First-principles data

## bare Mo(110), C atom (bonded to 3 H and C; one of 8 alike) of intact adsorbed Hf(OiPr)4, coverage 0.65 per nm²
PBEsol ΔSCF on r2SCAN+rVV10 geometries results
remark: not checked against measurements
core-level C 1s binding-energy shift (relative to C bonded to 3 H and C in gaseous Hf(OiPr)4, after adding the adsorbate-free surface's work function): -0.65 eV

## V_P close to the coherent In$_{0.5}$Ga$_{0.5}$P/GaAs(001) heterointerface, In$_{0.5}$Ga$_{0.5}$P strained to GaAs, 0.7 Å into the In0.5Ga0.5P from interface 1, at a site bonded to 3 Ga + 1 In
HSE06 results
remark: one site in one model; one charge is only metastable; includes a wider rearrangement of the stack; not converged with the cell's size; this method missed its lab check
defect transition level (-1/-3) above E$_V$ of GaAs: 1.27 eV
thermodynamic transition level (-1/-3), energy below the conduction band edge of GaAs: -0.02 eV
defect transition level (-1/-3) above E$_V$ of In$_{0.5}$Ga$_{0.5}$P: 1.63 eV
thermodynamic transition level (-1/-3), energy below the conduction band edge of In$_{0.5}$Ga$_{0.5}$P: 0.13 eV
defect transition level (-2/-3) above E$_V$ of GaAs: 1.26 eV
thermodynamic transition level (-2/-3), energy below the conduction band edge of GaAs: -0.01 eV

## non-crystalline Ga-Zn oxide of metal composition Ga:Zn = 5:1, Ga atom (neighbours O at 1.89, 1.91, 1.93 and 2.09 Å; H at 1.62 Å; nearest metal Ga at 3.08 Å; 1.62 Å from the defect) at interstitial H (charge -1; as H on metal; nearest metals Ga at 1.6 Å, Ga at 2.3 Å, Ga at 2.8 Å, Ga at 2.9 Å and Zn at 3.0 Å)
r2SCAN ΔSCF results
remark: not checked against measurements; a learned potential made the glass; usually not the lowest form at this charge; without the cell's charged background, about 0.2 eV higher per unit of positive charge
Ga 2p core-level binding energy shift relative to the Ga average in the defect-free film: -0.42 eV

## O abstraction from HCOOH* forming CHOH* and O* on Ru(10-15) functionalized with 1.8 acac per nm², 1.69 nm² cell, acac: acetylacetonate
rev-vdW-DF2 results
remark: not checked against measurements
ΔE$_r$ (each adsorbed species calculated separately): -0.65 eV

## gas-phase protolysis MoH2Cp2 + CH3CH2OH → MoH(CH3CH2O)Cp2 + H2
PBE0-D3(BJ)//ωB97X-D3(BJ) results
remark: the same calculation in ωB97M-V missed its lab check on activation energies
enthalpic barrier at 298 K from infinitely separated reactants along the singlet reaction path: 219.0 kJ/mol

## beta-Ga2O3 (C2/m), Al on Ga's site next to Li on Ga's site, charge -1, spin 1/2, on the Ga site with 4 O at a mean 1.84 Å and the Ga site with 6 O at a mean 2.00 Å, about C1 symmetry, nucleus: O with 2 Ga at 1.78 to 1.84 Å and 1 Li at 1.83 Å, 2.94 Å from the atom with the most spin
DD-PBE0 on HSE06 geometries results
isotropic hyperfine interaction with the oxygen-17 nucleus: -2.89 MHz
electron–nuclear dipolar coupling constant T for ¹⁷O (A∥ = A$_{iso}$ + 2T): -3.01 MHz
oxygen-17 quadrupole coupling constant (QCC): -5.90 MHz
atomic spin population (Voronoi partitioning): 0.015 electrons

## bare tetragonal SrTiO3(001), TiO2-ended, ordered monolayer of the amine C4H11N (R-NH2 → RNH2*, R = butyl), 3.3 molecules per nm², 1 per cell
BEEF-vdW on rev-vdW-DF2 geometries results
remark: not checked against measurements
ΔE$_{rxn}$ per molecule (vs uncoated surface + gas, negative if favourable): -1.13 eV

## 4H-silicon carbide, Va$_{\mathrm{C}}$-P$_{\mathrm{Si}}$, 4H polytype, charge +2, C3v symmetry, local vibrational mode: the only one, mostly of atoms other than the defect's P, in a phonon gap
r2SCAN results
remark: its lab check passed, but had no case like this
ω$_{harm}$: 715 cm⁻¹

## hydroxylated monoclinic ZrO$_2$(001) surface (7.5 bridging OH/nm²), C atom (in C4H10AlO; bonded to 3 H and C; one of 2 alike) of the adsorbed product of the step O-H* + AlMe2(OiPr) → O-AlMe(OiPr)* + CH4, coverage 0.93 per nm²
PBEsol ΔSCF on r2SCAN+rVV10 geometries results
remark: not checked against measurements; the product may have lower forms
C 1s binding energy minus that of C bonded to 3 H and one C in gaseous AlMe2(OiPr): -0.93 eV

## silver-doped Hf$_{0.5}$Zr$_{0.5}$O$_2$ in the polar Pca2_1 phase, Ag on 6.25% of cation sites with compensating V_O on 4.69% of O sites, stress-free, one quasi-random Hf15Zr15Ag2O61 cell, single domain, axis 1 the long one and 3 along the polarization as counted from fluorite
r2SCAN results
remark: not checked against measurements
piezo coefficient d31: 4.1 pm/V
piezo coefficient d32: -5.1 pm/V
piezo coefficient d15: 4.9 pm/V
piezo coefficient d24: 13.6 pm/V

## hydroxylated rutile SnO2(110), with 4.7 terminal OH and 4.7 bridging OH per nm², reaction O-InEt2* + H2O → O-InEt(OH)* + C2H6 (co-reactant's ligand exchange; following O-H* + InEt3 → O-InEt2* + C2H6; the grafted In is bonded to one O and one OH of the surface), 1.29 nm² cell
r2SCAN+rVV10 results
remark: sensitive to the slab's thickness
ΔZPE‡ (transition state minus adsorbed state): -0.15 eV
ZPE correction to the transition state energy, referenced to the separated reactants: -0.04 eV
ΔZPE_ads before reaction: 0.11 eV
zero-point vibrational energy (ZPVE) correction to the reaction energy between separated reactants and separated products: 0.08 eV

## zinc blende boron nitride, point defect Ni$_{\mathrm{B}}$, charge -1, spin 1, about Cs symmetry, nucleus: B with 4 N at 1.51 to 1.59 Å, 2.58 Å from the atom with the most spin, mean of 2 alike
DD-PBE0 on HSE06 geometries results
isotropic ¹¹B hyperfine coupling constant: -1.30 MHz
A$_{dip}$(¹¹B) (A∥ = A$_{iso}$ + 2A_dip): 1.18 MHz
¹¹B quadrupolar coupling constant C$_Q$: -0.58 MHz
atomic spin population (Voronoi partitioning): 0.004 electrons

## clean (0001) face of α-phase Al$_2$O$_3$, band of the antisymmetric Si-C stretch of CH3 bonded to Si (mixed with the rock of CH3 bonded to Si; skeletal bend at Si bonded to two C, N and O; the higher in wavenumber of 2 such; one mode per cell) at the reacting site after the step SiMe2(NMe2)2 → SiMe2(NMe2)* + NMe2*, 1.4 nm² cell
PBEsol results
remark: such values missed their lab check in r2SCAN+rVV10; other bonds also changed, which the equation doesn't show; the product may have lower forms
harmonic vibrational wavenumber ν̃: 808 cm⁻¹

## non-crystalline In-Zn oxide of metal composition In:Zn = 5:1, O atom (neighbours In at 2.10 Å (which has 6 O), In at 2.19 Å (5 O), In at 2.21 Å (5 O), In at 2.27 Å (6 O)), defect-free, quenched sample 7, 1 eV broadening, energy scale calibrated to ZnO's measured peak
r2SCAN with a full core hole results
remark: such values missed their lab check; a learned potential made the glass
E$_{onset}$ (O K-edge, σ = 0.25 Mb): 531.40 eV
E$_{centroid}$ (O K-edge XAS, 528–548 eV): 538.62 eV
O K-edge XANES peak energy (peak 1 of 3): 532.8 eV
energy of the 2nd of 3 peaks in the O K-edge XANES: 540.0 eV
energy of the 3rd of 3 peaks in the O K-edge XAS spectrum: 543.4 eV

## RP Sr$_5$Zr$_4$O$_{13}$, stress-free, space group Cmc21, the ideal Ruddlesden-Popper cell's axes a ≤ b, single domain at 0 K and fixed strain
PBEsol results
remark: not checked against measurements; the cell is polar, so this may be a frozen ferroelectric's response
dielectric constant along b between fields of ±1 MV/cm: 34.1
field-induced polarization at 1 MV/cm along the b axis, for the stiffer field polarity: 2.91 μC/cm2
b-axis energy storage density (ESD) at 1 MV/cm in the stiffer sense: 1.45 J/cm³
change in polarization on applying 1 MV/cm along the softer of the ±b directions: 2.94 μC/cm2
charged energy density for a b-axis field of 1 MV/cm with the dielectrically softer polarity: 1.47 J/cm³

## rock salt ZnO with Na on 8.33% of the cation sites and Al on 8.33% of the cation sites, stress-free, one quasi-random Zn40Na4Al4O48 cell
r2SCAN+rVV10 results
remark: this method missed its lab check
energy relative to the wurtzite-type (B4) structure: 59.1 meV per formula unit

## silicon (Fd-3m), interstitial sodium atom at a pure-edge Lomer dislocation, Burgers vector 1/2⟨110⟩, line along ⟨110⟩, glide plane (001), core structure: 5/7 ring, one defect per 15.4 Å of line
HSE06 on r2SCAN geometries results
remark: the same calculation in r2SCAN missed its lab check; the crystal between the cell's cores is strongly sheared
defect–dislocation interaction energy at defect charge q = +1, with attraction counted as positive: 1.63 eV

## aqueous cleavage of the Sn-O bond of Sn(CH3)(OH)2-OSn(OH)2CH3 (a cluster model of a tin-oxo resist) by H2O2 (keeping its O-O bond), 3 further explicit waters, etchant at 1 mol/L, a path on which the metal first binds the new group
ωB97M-V/SMD//B3LYP-D4 results
remark: this method missed its lab check; includes the metal's uptake of water; the metal may hold too few waters; forms with a further bridge, which can be much lower, were left out
electronic energy of the first saddle point (Sn–O bond formation) measured from the separated reactants: -65.6 kJ/mol
E$_{el}$(INT1, bond intact, new non-water group on the metal) − E$_{el}$(separated reactants): -72.2 kJ/mol
electronic energy of TS2 (H transfer) relative to the separated reactants: -63.4 kJ/mol
relative electronic energy of intermediate 2 with the bond uncleaved and a new ligand other than water at the metal center (separated reactants = 0): -87.0 kJ/mol
ΔE$_{el}$ of the Sn–O bond-breaking transition state TS3 vs. separated reactants: -66.1 kJ/mol

## zinc blende gallium arsenide, point defect Ta$_{\mathrm{Ga}}$, net spin 1 μB at charge +1 and 2 μB at charge 0
DD-r2SCAN results
remark: such values missed their lab check
spectral width of the emission at T = 0 K (e⁻ capture, initial q = +1): 0.11 eV
FWHM at 0 K of the luminescence from hole capture by a centre of charge 0: 0.11 eV

## product complex of the gas-phase abstraction Ru(MeCp)2 + O → Ru(cyclo[C(CH2)CHCHCHCH])(MeCp) + OH, triplet
ωB97M-V//ωB97X-D3(BJ) results
remark: not checked against measurements
ΔH_298 with respect to the isolated reactants: -109.7 kJ/mol

## AlSb (F-43m), Si on Al's site at the Al core of the 30° Shockley partial, Burgers vector 1/6⟨112⟩, line along ⟨110⟩, glide plane (111), core structure: glide set, with its core atoms paired along the line, one defect per 17.5 Å of line
HSE06 on r2SCAN geometries results
remark: the same calculation in r2SCAN missed its lab check in Si; includes the potential of a charged line, which depends on the cell
defect–dislocation interaction energy at defect charge q = +1, with attraction counted as positive: 0.84 eV

## amorphous In-Ga oxide (In:Ga = 3:1), In atom (bonded to 6 O at 2.12 to 2.37 Å), defect-free, quenched sample 8
LAK on r2SCAN geometries results
remark: such values missed their lab check, which had only other elements; a learned potential made the glass
¹¹⁵In NQCC (C_Q): -133 MHz

## α-cristobalite SiO$_2$(101) surface with 4.9 NH$_2$ groups per nm², etch step (*O)3SiF + HF(g) + H2O(g) → (*O)2SiF2 + *OH + H2O(g) (HF breaking the Si-O back bond, with H2O as the proton's relay), 1.63 nm² cell
HSE06-D3(BJ)//r2SCAN+rVV10 with a CCSD(T) cluster correction results
remark: r2SCAN+rVV10 missed its lab check on barriers; the surface is metastable, as it has a lower form
transition state energy E$_{TS}$ referenced to the free reactants: 0.35 eV
reverse activation barrier with respect to the adsorbed final state: 0.62 eV

## Al(CH3)Cp adsorbed on Al-terminated NiAl(100)
rev-vdW-DF2 results
remark: an adsorbate's ring lies on the surface, and has nearly left its metal
shortest aluminum-aluminum bond from adsorbate to surface: 2.78 Å
shortest adsorbate-to-substrate C–Al bond distance: 2.03 Å
length of the longest Al-C bond within the adsorbed species: 2.02 Å
r$_{max}$(C–C), adsorbate-internal bonds: 1.56 Å